Calculated properties

## TiHfCN [P4/mmm], +2% biaxial strain in the (001) plane
DFT-PBE results
calculated bandgap: 0.00 eV

## Al3As2Sb [P3m1], +1.5% uniaxial strain along [0001], other dimensions held
HSE06@PBE results
calculated bandgap: 1.27 eV

## titanium orthosilicate [C2]
optB88-vdW results
calculated bandgap: 3.62 eV

## B20 osmium monosilicide
DFT-r2SCAN results
calculated bandgap: 0.63 eV
lab value: band gap = 0.34 eV (cubic)

## CuZn2GaS4 [I-42m], +2% uniaxial strain along [001]
HSE06+D3(BJ) results
calculated bandgap: 2.66 eV

## PbCaSb4O12 [P-31m]
DFT (LDA) results
calculated bandgap: 2.31 eV

## Cd2BVO6 [R3], on the lattice of Mg2BVO6
HSE03 results
calculated bandgap: 3.44 eV

## AlBN2 [Cm]
r2SCAN+rVV10 results
calculated bandgap: 2.21 eV

## Cd4SnSiO8 [I-4], +0.75% uniaxial strain along [001]
HSE06@PBE results
calculated bandgap: 2.48 eV

## LiPbLaHf3O9 [P3m1]
HSE06@PBE results
calculated bandgap: 6.03 eV

## ordered YIn0.5Ga0.5S3 [P-6m2], at 16 GPa
DFT-PBE results
calculated bandgap: 0.69 eV

## ordered Cd2MnSe1.5Te1.5 [Pm], -3.6% biaxial strain in the (001) plane, other dimensions held
DFT-HSE06 results
calculated bandgap: 1.31 eV